[PBEsol on rescaled r2SCAN geometries] tantalum monocarbide in Fm-3m, freestanding 1.79-nm-thick (100)-oriented thin film, 8 atomic layers, 300 K, current along [011] (remark: not checked against measurements): ballistic conductance per width = 24.0 G₀/nm, ballistic conductance per cross-sectional area = 1.05 ×10¹⁵ S/m², ratio to the bulk's ballistic conductance per area = 0.966, ratio to the bulk's conductivity (at the same constant relaxation time) = 0.828
[PBEsol on rescaled r2SCAN geometries] BTO in P4mm, (110) cleavage, tetragonal perovskite structure, a cut that shares one atomic plane's atoms between the two sides, with O outermost on both sides (remark: not checked against measurements; in r2SCAN the structure is unstable, or nearly so, even before it's strained; this cut was chosen for its relaxed work, and a flat one may break fewer bonds): rigid work of separation (both faces together, unrelaxed) = 4.16 J/m², peak traction (in rigid separation, estimated at r2SCAN's peak opening) = 28.3 GPa
[r2SCAN+rVV10 on rev-vdW-DF2 geometries] pristine Ir(111), ordered monolayer of the phosphonic acid C11H23O3P (R-PO(OH)2 → RPO3H* + ½ H2, R = undec-10-enyl), 3.93 molecules per nm², 1 per cell (remark: this kind of calculation missed its lab check; such changes were mostly too negative): change in work function on coating = -1.82 eV
[BEEF-vdW + harmonic transition-state theory on rescaled rev-vdW-DF2 geometries and vibrations] outward diffusion of O at the Si/Ti-terminated C54-TiSi2(131) surface, axes a < b < c, the most weakly bound atom of an adsorbed layer of 5.4 O atoms/nm² (4 per cell), with the others left on the surface, from its most stable site up to 2.15 Å deep to that on the surface (remark: not checked against measurements; metastable, as a structure with another adatom moved lies lower; a lower route may have been missed; the saddle leads to a state with another adatom moved): log10 of the rate constant in s⁻¹ (200 °C) = 12.5, log10 of the rate constant in s⁻¹ (300 °C) = 12.5, log10 of the rate constant in s⁻¹ (400 °C) = 12.6
[rev-vdW-DF2//r2SCAN+rVV10] monolayer MoS2, with one top S in 16 missing, reaction TiCl4 → TiCl3* + Cl* (dissociative adsorption), 1.40 nm² cell (remark: not checked against measurements; its electronic state is in doubt): reaction energy (from the separated reactants to the product) = 0.43 eV
[r2SCAN] V_O filled by one H in amorphous In-Sn-O, In:Sn = 5:1, mean over sites, Fermi level at the conduction band minimum, against ½O2 and ½H2 (remark: a learned potential made the glass; not checked against measurements; some of its traps are shallow in r2SCAN, and may ionise in a larger cell; at some sites another trap is over 1 eV lower): formation energy (charge -1) = 5.48 eV
[LAK on r2SCAN geometries] amorphous In-Ga-Zn oxide (In:Ga:Zn = 5:1:6), Zn atom (bonded to 4 O and 1 H; to 4 O without the defect; 1.72 Å from the defect) at interstitial H (charge -1; as H on metal; nearest metals Zn at 1.6 Å, Zn at 1.7 Å, In at 3.1 Å, In at 3.4 Å and Zn at 3.4 Å) (remark: such values missed their lab check; a learned potential made the glass; usually not the lowest form at this charge; includes a lasting rearrangement of the glass): quadrupole coupling C_Q of ⁶⁷Zn = -13.4 MHz
[r2SCAN ΔSCF on r2SCAN+rVV10 geometries] bare bixbyite In2O3(111), surface O atom (bonded to 3 In, and to Si of the adsorbate; 0.2 Å above the adsorbate-free surface's top heavy atom) beside reacted SiH2Cl2 (split into ClH2Si (on O) and Cl (on In)), coverage 0.56 per nm² (remark: its lab check passed, but had no case like this; other products may be lower): core-level O 1s binding energy (from the vacuum level of the adsorbate-free surface, calibrated to one measured line) = 536.73 eV, core-level O 1s binding-energy shift (relative to the substrate's own line) = 1.79 eV, initial-state part of the O 1s shift (relative to the substrate's own line) = 0.97 eV, final-state (screening) part of the O 1s shift (relative to the substrate's own line) = 0.82 eV